Simulation summary

- cubic Al3Sc (scandium trialuminide) in Pm-3m, #221, Zn on the Sc site: PBEsol + defect scattering theory (remark: not checked against measurements) residual resistivity in the dilute limit 20.0 μΩ cm per at.%
- RhCl2* + H* -> RhCl* + HCl* on Rh (111): harmonic transition-state theory on RPBE//rev-vdW-DF2 (remark: only an estimate, as no saddle converged) log10 of the forward rate constant in s⁻¹ (200 °C, per site at unit coverages) -0.8, log10 of the forward rate constant in s⁻¹ (300 °C, per site at unit coverages) 2.1, log10 of the forward rate constant in s⁻¹ (400 °C, per site at unit coverages) 4.1, log10 of the backward rate constant in s⁻¹ (300 °C, per site at unit coverages) 13.1
- perovskite BaTiO3 with 1 Al and 1 Ta both substituting for Ti per 8 formula units, stress-free monoclinic Cm phase, most stable ordering found, pseudocubic frame with a ≤ b ≤ c: DFT-LDA (remark: not checked against measurements; the cell is polar, so this may be a frozen ferroelectric's response; includes local shifts around the defects) ionic polarization from formal charges 9.9 μC/cm²
- reaction TiCl* + H* → Ti* + HCl* on Si-terminated C54-TiSi2(111): optB88-vdW//rev-vdW-DF2 (remark: the same calculation in rev-vdW-DF2 missed its lab check) activation barrier from the separately adsorbed reactants 2.29 eV
- pristine tungsten (100) surface, one impact of a neutral 15 eV He atom, incidence ⊥ surface, two top-layer W atoms 1.65 and 1.80 Å off the incident axis, slab T = 0 K, depth from the top host atom (+ below, − above): r²SCAN molecular dynamics (remark: one trajectory, not a mean) distance from the projectile to its nearest atom (at 0.5 fs) 3.49 Å, distance from the projectile to its nearest atom (at 2.9 fs) 2.93 Å, distance from the projectile to its nearest atom (at 5.4 fs) 2.42 Å, distance from the projectile to its nearest atom (at 7.9 fs) 2.00 Å, distance from the projectile to its nearest atom (at 10.5 fs) 1.73 Å, distance from the projectile to its nearest atom (at 13.5 fs) 1.44 Å
- the asymmetric 33.6° grain boundary (-2 -13 5)/(-3 -3 2) (Σ33) in fcc Ag: r²SCAN radius of the largest interstitial hole, to the nearest nucleus 2.27 Å
- cubic Au (gold) in Fm-3m, #225, Sb solute–vacancy exchange jump into a neighboring Au site, jump distance 2.92 Å, fractional displacement (0, 0.5, 0.5): RPBE (remark: not checked against measurements) energy barrier 0.48 eV
- [Cu(C6H4NO2)(H2O)4]⁺ in aqueous solution, octahedral, doublet, ligand bound by 1 carboxyl O and 1 ring N; ligand, in any protonation state: picolinate: ωB97M-V/SMD//B3LYP-D4 with no outer waters intrinsic atomic orbital charge on Cu 1.42 e, intrinsic atomic orbital charge on the picolinate ligand -0.68 e, mean intrinsic atomic orbital charge per water ligand 0.07 e, intrinsic atomic orbital charge on the most positive H 0.439 e, spin population on Cu 0.75
- gaseous InMe2(OPh), name: dimethyl(phenoxo)indium: binary-encounter-Bethe (BEB) theory on Hartree-Fock orbitals with an ωB97M-V threshold (remark: not checked against measurements) total electron-impact ionization cross section at 50 eV 22.3 Å², total electron-impact ionization cross section at 70 eV 23.8 Å², total electron-impact ionization cross section at 100 eV 23.4 Å², total electron-impact ionization cross section at 200 eV 18.9 Å², total electron-impact ionization cross section at 500 eV 11.3 Å², total electron-impact ionization cross section at 1000 eV 6.91 Å²
- amorphous InGaZnO4, O atom (bonded to 2 In, 1 Ga and 1 Zn; 3.70 Å from the defect) at an O vacancy (charge +2; the missing O was bonded to 2 In and 1 Ga; nearest metals In at 2.3 Å, Ga at 2.9 Å, In at 3.0 Å, Ga at 3.7 Å and Ga at 3.8 Å): r²SCAN (remark: such values missed their lab check; a learned potential made the glass; the sign means little, as η is near 1) quadrupole coupling C_Q of ¹⁷O 2.65 MHz, field-gradient asymmetry η 0.98
- single gas-phase pair of neutral B and Cs atoms, lowest state identified, spin-unrestricted SCF: scalar-relativistic r²SCAN (remark: the basis may hold a barely bound electron too tightly) expectation value of S² (0.15 Å apart) 0.00, expectation value of S² (0.45 Å apart) 2.02
- SiH3(ads) on Ru(0001) with an initial acetylacetonate coverage of 2.5 per nm², 1.59 nm² cell, acac: acetylacetonate: optB88-vdW//rev-vdW-DF2 (remark: the same calculation in rev-vdW-DF2 missed its lab check on clean surfaces) formation energy (against SiH4(g) and H2(g)) -2.08 eV